Within r2SCAN, O<sub>As</sub> in ordered In<sub>0.25</sub>Al<sub>0.75</sub>As (P-43m, cubic) (ordered phase of the alloy) is found to have a net atomic charge of O from Bader analysis, defect charge state +1 of -1.66 e and a net atomic charge of O from Bader analysis, defect charge state -1 of -1.72 e.
Within r2SCAN, O<sub>Se</sub> in ordered ZnSe<sub>0.25</sub>S<sub>0.75</sub> (P-43m, cubic) (ordered phase of the alloy) is found to have a net atomic charge of O from Bader analysis, defect charge state 0 of -1.26 e.